DFT results

Ba2CaF6 (Immm), (0 1 0) facet, 8.9 Å film / r2SCAN / mean distance to the nearest neighbour: 2.359 Å / distance between the film's outermost nuclei: 8.739 Å / shortest distance between two atoms: 2.200 Å